PdPtNiSi3 (R3m) by PET-OMat-S (machine-learned potential) (remark: without LO-TO splitting) → highest-frequency Γ mode without LO–TO splitting 372 1/cm
TaW3Se4Te4 (Pmm2, orthorhombic) by rVV10 → wavenumber of the lowest-lying optical phonon at the Brillouin zone centre (negative if imaginary) 19.18 1/cm
Zr2TiHfN (Pmmm, orthorhombic) by r2SCAN → cell volume per atom 17.5 Å3/atom
Zn2La2CuAgP4 (Cm) by MACE-MPA-0 (machine-learned potential) → wavenumber of the lowest-lying optical phonon at the Brillouin zone centre (negative if imaginary) 69.72 1/cm
La2SH4 (R-3m, rhombohedral), on the lattice of Ac2SH4 by PBEsol → calculated band gap E_g 1.83 eV
Pt8TaHf3 (Immm, orthorhombic) by r2SCAN → Ta–neighbour distance averaged over the 10 closest atoms 2.791 Å
MgKPCl6 (P312, trigonal) by r2SCAN (remark: doubtful) → harmonic mean of the directional hole effective masses 6.653 mₑ
CuLi4NBrCl (Imm2, orthorhombic), -0.5% biaxial strain in the (010) plane by PBEsol → cell volume per atom 16.0 Å3/atom